First-principles data

At the r2SCAN+SOC level, a (10-10)-oriented surface of YScPd (P-62m) (12.2 Å film) shows a computed electronic band gap of 0.0 eV. At the HSE06 level, a (010)-oriented surface of Ni<sub>8</sub>ZnSi<sub>2</sub> (Immm) (9.3 Å film) shows a computed electronic band gap of 0.0 eV. At the PBEsol+D3(BJ) level, a (11-20)-oriented surface of ordered AlP<sub>0.5</sub>As<sub>0.5</sub> (P-6m2) (10.9 Å film) shows a computed electronic band gap of 0.0 eV. At the HSE06 level, the (001) surface of LiUN2 (I41/amd) (8.3 Å film) (remark: doubtful) shows a computed electronic band gap of 1.9 eV. At the GLLB-SC level, Hg2Mg2Zn2SSe5 (Cm) shows a computed electronic band gap of 1.8 eV. According to HSE06, a (100) film of TiNi2Al5 (about 8 Å thick (on the ordered crystal's own axes), with Si for the outermost Al) has a computed electronic band gap of 0.0 eV. At the r2SCAN level, an ultrathin sheet of CoFCl (P2<sub>1</sub>/m) (1 layer) shows a computed electronic band gap of 1.5 eV. According to LDA, a (010)-oriented surface of PdNiGe<sub>2</sub> (P2<sub>1</sub>/m) (7.0 Å film) has a computed electronic band gap of 0.0 eV. At the PBEsol level, the (11-20) surface of NaBeP (P-6m2) (3.7 Å film) shows a computed electronic band gap of 1.1 eV. At the HSE06 level, a (100)-oriented surface of LaPtGe<sub>3</sub> (I4mm) (9.0 Å film) shows a computed electronic band gap of 0.0 eV. According to PBEsol, Al<sub>2</sub>BNP<sub>2</sub> (Cm) (remark: doubtful: the gap is so narrow that the bands may be crossed or inverted) has a computed electronic band gap of 0.1 eV. According to HSE12s, Ta8Ag3Au (P1) has a computed electronic band gap of 0.0 eV. According to HSE06, a (001)-oriented surface of Y<sub>2</sub>Nb<sub>2</sub>C<sub>3</sub> (C2/m) (10.9 Å film) has a computed electronic band gap of 0.0 eV. According to BLYP, a slab cut parallel to the (001) plane of SrS (about 15 Å thick, with Cd for the outermost Sr) has a computed electronic band gap of 0.4 eV. At the r2SCAN level, a (001)-oriented surface of ordered Si<sub>0.5</sub>Ge<sub>0.5</sub> (C2/m) (20.1 Å film, hydrogen-capped) (remark: doubtful: the cell's symmetry or starting geometry may have kept it from a lower structure) shows a computed electronic band gap of 1.0 eV. In experiments on Si0.5Ge0.5 (alloy, amorphous), the optical gap is 1.45 eV (film, hydrogenated a-Si,Ge:H, about 50 at.% Ge, glow discharge, Tauc plot). According to PBEsol+DMFT, the (110) surface of Rh4CoAl5 (P4/mmm) (8.3 Å film) has a computed electronic band gap of 0.0 eV.